DFT results

Formula	Method	Remark	Result
one H atom on free-standing monolayer 1H-WS2 with one S vacancy in the upper face	rev-vdW-DF2 on r2SCAN+rVV10 geometries	r2SCAN+rVV10 missed the one such barrier measured; partly strain, at r2SCAN+rVV10's lattice constant	relative energy of the penetration transition state, pristine-sheet adatom reference 0.29 eV
1T-HfS₂ monolayer, free-standing, with adjacent upper-face and lower-face S vacancies at minimum separation and one Ga atom	HSE06+rVV10 on r2SCAN+rVV10 geometries	the same calculation in r2SCAN+rVV10 missed its lab check	energy of the lowest-energy site referenced to the adatom on the pristine sheet -0.29 eV
lone P atom on free-standing monolayer h-BN with a four-atom defect hole consisting of one N site and its three neighbouring sites	rev-vdW-DF2 on r2SCAN+rVV10 geometries	barely checked against measurements; bonds of the sheet break open	energy of the deepest site relative to adsorption on the pristine sheet -7.35 eV